crystal & system & functional & remark & relative contribution of the named vibration to the band [%] \\
\hline
pristine Ru(0001) slab & band of the bend of CH bonded to two C and Ru (the 6th highest in wavenumber of 6 such; 2 modes per cell) at the reacting site before the step C5H5* + H* → CpH (earlier: CpH dissociates at a bond to H), 1.0 nm² per periodic cell & r²SCAN+rVV10 & - & 78 \\
pristine Rh(111) slab & band of the rock of CH3 bonded to Si (mixed with the antisymmetric Si-C stretch of CH3 bonded to Si; the lower in wavenumber of 2 such; 3 modes per cell) at the reacting site after the step SiMe3(NMe2) → SiMe3* + NMe2*, 1.0 nm² per periodic cell & r²SCAN+rVV10 & the product may have lower forms & 69 \\
amorphous InGaZnO4 with 6.9 OH/nm² & band of the rock of CH3 bonded to C (mixed with the C-C stretch of CH3 bonded to C; the lower in wavenumber of 2 such; one mode per cell) at the reacting site before the step O-H* + O-SiH2(NEt2)* → (O)2SiH2* + HNEt2 (earlier: SiH2(NEt2)2 binds at O-H and loses NEt2 as HNEt2), 1.2 nm² per periodic cell & r²SCAN+rVV10 & one small patch, and a learned potential made the glass & 53 \\
β-Si3N4(0001) surface terminated with 6.0 NH2 and 6.0 NH per nm² & band of the Hf-N stretch of NH2 bonded to Hf (mixed with the motion of the slab's own bonds; one mode per cell) at the reacting site after the step N-H* + N-Hf(NH2)3* → (N)2Hf(NH2)2* + NH3 (earlier: HfCl4 binds at N-H and loses Cl as HCl, then NH3 replaces the grafted group's Cl with NH2, releasing HCl (three times)), 1.5 nm² per periodic cell & r²SCAN+rVV10 & the product may have lower forms; less sure, as it couples to atoms that were held & 51 \\
hydroxylated hexagonal La2O3(0001), with 10.0 OH per nm² & band of the antisymmetric La-O stretch of OH bonded to three La (mixed with the bend of OH bonded to three La; one mode per cell) at the reacting site before the step O-H* + SiMe3(NMe2) → O-SiMe3* + HNMe2, 1.2 nm² cell & r²SCAN+rVV10 & one of several forms of this termination; less sure, as it couples to atoms that were held & 68 \\
alpha-cristobalite SiO2 (101) surface carrying 4.9 × 10¹⁴ single silanols/cm² & band of the skeletal bend at N bonded to two C, Hf and Mg (mixed with the Hf-N stretch of N bonded to two C, Hf and Mg; one mode per cell) at the reacting site after the step Mg-O-H* + Hf(NMe2)4 → Mg-O-Hf(NMe2)3* + HNMe2 (earlier: MgCp2 binds at O-H and loses Cp as CpH, then H2O replaces the grafted group's Cp with OH, releasing CpH), 1.6 nm² per periodic cell & r²SCAN+rVV10 & the product may have lower forms & 27 \\
hydroxylated (-111)-oriented monoclinic HfO2 surface with 2.3 × 10¹⁴ terminal and 2.3 × 10¹⁴ bridging OH per cm² & band of the torsion of OH bonded to Hf (mixed with the motion of the slab's own bonds; one mode per cell) at the reacting site before the step O-H* + SiH3(NSi2H6) → O-SiH3* + disilazane, 1.3 nm² per periodic cell & r²SCAN+rVV10 & less sure, as it couples to atoms that were held & 63 \\
bare Mo(110) & band of the bend of CH bonded to two C and two Mo (mixed with the bend of CH bonded to two C and Mo; C-C stretch of CH bonded to two C and Mo; the 4th highest in wavenumber of 7 such; 2 modes per cell) at the reacting site after the step RuCp2 → Ru(C5H5)* + C5H5*, 1.1 nm² cell & r²SCAN+rVV10 & the product may have lower forms & 50 \\
pristine Ir(111) slab & band of the rock of CH2 bonded to C and Ir (mixed with the rock of CH3 bonded to C; one mode per cell) at the reacting site before the step ZnEt* → Zn* + Et* (earlier: ZnEt2 dissociates at its bond to Et), 1.0 nm² per periodic cell & r²SCAN+rVV10 & noisy force constants & 74 \\